Q: What does r2SCAN+rVV10 give for AgSnSe2 (R-3m)?
A: The density is 7.04 g/cm³, the energy above competing phases is -14 meV/atom, the cohesive energy is 3.37 eV/atom and the states at Fermi level is 0.23 per eV per atom.
In experiments on AgSnSe2 (cubic, Fm-3m), the density is 6.97 g/cm³.